DFT results

ωB97M-V/SMD//B3LYP-D4 gives the intermediate in the aqueous cleavage of the Ti-N bond of Ti(OH)3-NHTi(OH)3 (a cluster model of the oxidised surface of a nitride of Ti) by F⁻ (3 further explicit waters, etchant at 1 mol/L, a path on which the metal first binds the new group; at this point: with the bond whole and a new group other than water on the metal) a Wiberg index of the scissile Ti–N bond to the leaving group of 0.44, an IAO partial charge of the central Ti of 1.40 e, a net atomic charge of the leaving N from IAO population analysis of -0.96 e and a Wiberg bond index of the newly formed Ti–F bond of 0.54.